With PBE+D3(BJ), we obtain for Mg<sub>2</sub>ZnCl<sub>6</sub> [C2/m, monoclinic] (+2% biaxial strain in the (001) plane, other dimensions held) a mean distance to the nearest neighbour of 2.500 Å, a shortest distance from Cl to its first shell of neighbours of 2.492 Å and a longest distance from Cl to its first shell of neighbours of 2.520 Å.
With DFT (PBEsol), we obtain for HfO<sub>2</sub> [P2<sub>1</sub>/c, monoclinic] (on the lattice of TiO2) a mean distance to the nearest neighbour of 1.972 Å and a mean distance from the Hf site to its 7 nearest neighbours of 2.048 Å.